Calculated properties

Calculations on AsLiMn (space group P4/nmm) (element: Mn) with PBEsol+U+V yield an average U value from linear response theory of 5.52 eV, a metal–ligand Hubbard ⟨V⟩ (LR) of 0.29 eV and a fraction of d character at the top of the valence band in PBEsol+U+V of 25 %.
Calculations on AgF6FeLi2 (space group R3) (element: Fe) with PBEsol+U+V yield an average U value from linear response theory of 5.12 eV, a metal–ligand Hubbard ⟨V⟩ (LR) of 1.08 eV and a fraction of d character at the top of the valence band in PBEsol+U+V of 82 %.
Calculations on Ba2S6TaTi (space group P-3m1) (element: Ti) with PBEsol+U+V yield an average U value from linear response theory of 5.67 eV and a metal–ligand Hubbard ⟨V⟩ (LR) of 0.62 eV.